Computed values

compound & space group & case & theory & remark & result \\
\hline
interstitial In in amorphous Ta$_{3}$N$_{5}$ & - & Fermi level at the middle of the band gap & r²SCAN+rVV10 on r²SCAN geometries & not checked against measurements; a learned potential made the glass & most stable charge state 3 e \\
ZrSiO$_{4}$ & I4$_{1}$/amd & P on the Si site, net magnetization 1 μB (q = -2), 0 μB (q = -3), metastable geometry for q = -3 & HSE06 & one charge is never the lowest (negative U) & transition level above valence band (-2/-3) 6.15 eV; transition level below conduction band (-2/-3) 0.31 eV \\
zircon-type HfSiO$_{4}$ & - & P on the Si site next to Y on the Hf site, charge 0, atom: P with 4 O at 1.53 to 1.55 Å, part of the defect & PBEsol ΔSCF on r²SCAN geometries & such values missed their lab check, which had only other elements & core-level P 2p binding-energy shift (relative to P on Si's site at charge +1) -0.43 eV \\
cubic Y$_{2}$O$_{3}$ & Ia$\bar{3}$ & Si on the Y site next to a vacancy on the O sublattice, charge +2, spin 1/2, on the Y site with 6 O at a mean 2.28 Å, about C1 symmetry, nucleus: Si with 4 O at 1.68 to 1.69 Å, part of the defect, 3.74 Å from the atom with the most spin & r²SCAN on HSE06 geometries & the isotropic part lacks core polarization & isotropic ²⁹Si hyperfine coupling a 2.22 MHz; axial ²⁹Si hyperfine coupling b (A∥ = a + 2b) -0.30 MHz \\
CdF$_{2}$ (111) & - & reaction CdBr* + F* + HBr(g) → CdBr2* + HF(g) at a top Cd atom (originally bonded to 7 F), cell area 1.50 nm² & r²SCAN+rVV10 & not checked against measurements & reaction energy of the ligand's uptake -0.95 eV \\
Si & - & Pt at a substitutional site next to Sn at a substitutional site, lowest formation energy configuration for each q & HSE06 & the spin is unsure & relaxation volume (charge 0) 9.0 Å³; slope of the formation energy with tensile biaxial strain in the (001) plane (charge 0, minimum over orientations) -149 meV/%; slope of the formation energy with tensile biaxial strain in the (001) plane (charge 0, maximum over orientations) -29 meV/%; slope of the formation energy with tensile strain under uniaxial stress along [110] (charge 0, minimum over orientations) -165 meV/%; slope of the formation energy with tensile strain under uniaxial stress along [110] (charge 0, maximum over orientations) 25 meV/% \\
interstitial H in amorphous In-Ga-Zn oxide (In:Ga:Zn = 4:1:1) & - & 174-atom sample no. 3 & HISS + transition-state theory with r²SCAN prefactors & a learned potential made the glass; the activation energy is too high, to judge by measurements & log10 of the diffusivity's Arrhenius prefactor in cm²/s (charge +1, 100 to 400 °C) -2.2 \\
amorphous indium zinc oxide with an atomic In:Zn ratio of 1:3 & - & O atom (neighbours Zn at 1.93 Å (which has 4 O), Zn at 1.97 Å (4 O), Zn at 1.98 Å (4 O), Zn at 2.40 Å (4 O); 2.7 Å from the defect) at an O vacancy holding one H (charge +1; as H on metal; the missing O was bonded to 4 Zn; nearest metals Zn at 1.9 Å, Zn at 2.0 Å, Zn at 2.0 Å, Zn at 3.0 Å and Zn at 3.5 Å) & LAK ΔSCF on r²SCAN geometries & not checked against measurements; a learned potential made the glass; without the cell's charged background, about 0.2 eV higher per unit of positive charge & core-level O 1s binding-energy shift (relative to its element's mean in the defect-free film) 0.16 eV \\
the reaction Rh(C2H4)2(Cp)* → Rh(C2H4)2* + (Cp)* on Rh(111) precovered with 3.8 NH per nm² & - & 1.57 nm² cell & r²SCAN+rVV10//rev-vdW-DF2 & the same calculation in rev-vdW-DF2 missed its lab check on clean surfaces' barriers; the energy of spin polarization is rev-vdW-DF2's; only an estimate, as no saddle converged; the slab's lower magnetic state isn't used & activation barrier from the adsorbed reactant 0.97 eV \\
(101) surface of α-cristobalite SiO$_{2}$ with 4.9 Q³ silanols per nm² & - & reaction O-Ge(OEt)3* + H2O → O-Ge(OH)(OEt)2* + EtOH (co-reactant's ligand exchange; following O-H* + Ge(OEt)4 → O-Ge(OEt)3* + EtOH; the grafted Ge is bonded to one O of the surface), simulation cell of area 1.63 nm² & r²SCAN+rVV10 & - & highest occupied level of the slab (after the step, with any gaseous product gone, relative to vacuum) -7.16 eV; lowest unoccupied level of the slab (after the step, with any gaseous product gone, relative to vacuum) -1.57 eV; change in the cell's outward dipole (after the step, with any gaseous product gone, from the surface before the step) -0.28 e Å \\
alpha-MoTe$_{2}$ & - & Ca on the Mo site, best-case growth conditions for incorporation, μ_Ca = -3.83 eV and μ_Mo = -0.92 eV with the elemental standard states as zero & r²SCAN+rVV10 with HSE06 band edges & not checked against measurements & formation energy with Fermi level at valence band top (charge 0) 3.89 eV; formation energy with Fermi level at valence band top (charge -1) 4.07 eV; formation energy with Fermi level at valence band top (charge -2) 4.93 eV; formation energy with Fermi level in mid gap 3.48 eV \\
baddeleyite-type HfO$_{2}$ & - & In on the Hf site next to Lu on the Hf site, net magnetization 1 μB (q = -1), 0 μB (q = -2), metastable geometry for q = -1 & HSE06 & one charge is never the lowest (negative U); the pair isn't bound at some charges; such values missed their lab check & effective phonon energy (charge -1, along the -1/-2 configuration coordinate) 23 meV; relaxation energy (charge -2, from the geometry of charge -1) 1.25 eV; Huang Rhys factor (charge -2, from the geometry of charge -1) 38; effective phonon energy (charge -2, along the -1/-2 configuration coordinate) 28 meV; emission width at 0 K (electron capture at charge -1) 0.53 eV \\